1. trigonal ScTiTaO6 in P-31c, no. 163: HSE06 calculated band gap Eg 4.7 eV
2. hexagonal Nb2PbC in P63/mmc, no. 194, fixed Nb2GaC cell: OFR2 calculated band gap Eg 0.0 eV
3. MgGa2HfO6 in R3: WC calculated band gap Eg 3.6 eV
4. Cd2SnGeP3As in Cm: OFR2 calculated band gap Eg 0.0 eV
5. cubic CO2 in Fm-3m, no. 225, external pressure of 4 GPa: sX-LDA calculated band gap Eg 0.0 eV
6. Mg2GeS4 in P-3m1: DD-RSH-CAM calculated band gap Eg 3.4 eV
7. rhombohedral CdIn2SiO6 in R-3, no. 148: TASK calculated band gap Eg 2.7 eV
8. tetragonal RbCuWO4 in I-4, no. 82, (001)-plane biaxial strain: -3%: HSE06 calculated band gap Eg 3.2 eV